DFT-PBE gives W3MoS8 (space group Imm2, no. 44) (remark: doubtful) a conduction-band effective mass of 0.56 m₀. DFT-r2SCAN gives Pb7S6Se (space group C2/m, no. 12) (+2% uniaxial strain along [001]) (remark: doubtful) a conduction-band effective mass of 0.17 m₀. PBE+D3(BJ) predicts that Mo2Re2S5Se3 (space group Pm, no. 6) has a shortest Mo–X distance (X in the first shell) of 2.388 Å and a longest center-to-vertex distance in the Mo coordination polyhedron of 2.577 Å. DFT-PBE predicts that CdZnSn2O6 (space group R3, no. 146) has a volume of 12.9 Å3/atom.